We ran r2SCAN+rVV10 on MoCl5 adsorbed on a full inhibitor layer of diethyl disulfide (bound by Et2S2 → 2 C2H5S*; 2.6 per nm²) on clean molybdenum (110) surface (1.54 nm² of surface per supercell) (remark: the adsorbed precursor is ionized, so this holds only at about one per cell) and found that its nearest-neighbor distance from the molecule's Cl to inhibitor H is 2.47 Å, its height of the precursor Mo atom above the topmost heavy atom of the undisturbed layer is 1.4 Å and its net Bader charge on the adsorbed molecule is -0.89 e. When MoO2Cl2 adsorbed on a full inhibitor layer of butylphosphonic acid (bound by BuPO3H2 → PC4H10O3* + ½ H2; 5.6 per nm²), less one molecule per cell, on clean TiN(100) (1.78 nm² of surface per supercell) is calculated with r2SCAN+rVV10 (remark: the adsorbed precursor is ionized, so this holds only at about one per cell), the nearest-neighbor distance from the molecule's Cl to inhibitor H is 2.76 Å, the height of the precursor Mo atom above the topmost heavy atom of the undisturbed layer is -0.1 Å and the net Bader charge on the adsorbed molecule is -0.43 e. We ran r2SCAN+rVV10 on MoCl5 adsorbed on a full inhibitor layer of hexanethiol (bound by HexSH → C6H13S* + ½ H2; 6.1 per nm²) on bare W(110) (1.48 nm² cell) (remark: the adsorbed precursor is ionized, so this holds only at about one per cell) and found that its nearest-neighbor distance from the molecule's Cl to inhibitor H is 2.78 Å, its height of the precursor Mo atom above the topmost heavy atom of the undisturbed layer is 3.5 Å and its net Bader charge on the adsorbed molecule is -0.56 e. We ran r2SCAN+rVV10 on MoCl5 adsorbed on a full inhibitor layer of aniline (bound by aniline + OH* → C6H6N* + H2O; 4.2 per nm²) on Cu2O(100) with bridging OH at an areal density of 5.6/nm², standing in for copper's native oxide (1.43 nm² of surface per supercell) (remark: the adsorbed precursor is ionized, so this holds only at about one per cell) and found that its nearest-neighbor distance from the molecule's Cl to inhibitor H is 2.72 Å, its height of the precursor Mo atom above the topmost heavy atom of the undisturbed layer is 2.3 Å and its net Bader charge on the adsorbed molecule is -0.52 e.